| compound | space group | case | functional | remark | result | experiment |
|---|---|---|---|---|---|---|
| As2 B1 Ga1 | Pmc2<sub>1</sub> | - | SevenNet-l3i5 (machine-learned potential) | - | formation enthalpy -0.06 eV/atom | - |
| Mg1 Mn1 Se2 | P-4m2 | - | PET-OMat-S (machine-learned potential) | - | arithmetic mean of the Voigt and Reuss shear moduli 13.45 GPa; E<sub>Hill</sub> 36.75 GPa; second-order elastic constant C<sub>11</sub> 68.41 GPa; second-order elastic constant C<sub>12</sub> 28.21 GPa; second-order elastic constant C<sub>13</sub> 40.22 GPa; second-order elastic constant C<sub>33</sub> 55.94 GPa | - |
| wurtzite-kesterite Ag<sub>2</sub>ZnSiS<sub>4</sub> | - | +1.5% [010] uniaxial strain | SCAN0 | - | calculated band gap 3.87 eV | unstrained Ag2ZnSiS4 (Pc): optical gap = 3.28 eV |
| Ca1 O9 Sn3 Sr2 | Pm | in the unit cell of Sr<sub>2</sub>CaTi<sub>3</sub>O<sub>9</sub> | HSE06 | - | calculated minimum direct band gap 4.969 eV | - |
| Ba1 Si1 Zn1 | P6<sub>3</sub>/mmc | - | MVS | - | electronic density of states near the Fermi level (within about 0.2 eV) 0.189 states/eV per atom | - |
| La1 Ni1 Ti1 | Pnma | - | r2SCAN+rVV10 | - | formation enthalpy -0.13 eV/atom | - |
| W2ZrS5Te | Cm | - | r2SCAN+D3(BJ) | - | cell volume per atom 21.0 A^3/atom | - |
| Ag4 La5 Sn1 | P4/mmm | - | PET-OMAD-S (machine-learned potential) | doubtful: it relaxed to a cell whose proportions differ from the given one's by over 8%; without LO-TO splitting | highest-frequency Γ mode without LO–TO splitting 133 cm^-1 | - |